Simulation summary

Calculations on a Ga atom (bonded to 4 O; 2.40 Å from the defect) at interstitial H (charge -1; as a hydroxyl; nearest metals Ga at 2.4 Å, In at 2.4 Å, Zn at 2.4 Å, In at 2.7 Å and Ga at 3.4 Å) in non-crystalline InGaZnO4 formed by cooling at 3 kelvin per picosecond with DFT (r2SCAN) (remark: not checked against measurements; a learned potential made the glass; metals trap two of the electrons, and in HSE06 such forms are almost never as stable as charge +1; includes a lasting rearrangement of the glass; without the cell's charged background, about 0.2 eV higher per unit of positive charge; with the core hole its sign may differ) yield an initial-state Ga 1s core-level binding energy shift relative to the Ga average in the defect-free film of 0.16 eV and a change in the atom's initial-state Ga 1s binding energy on introducing the defect of 0.10 eV.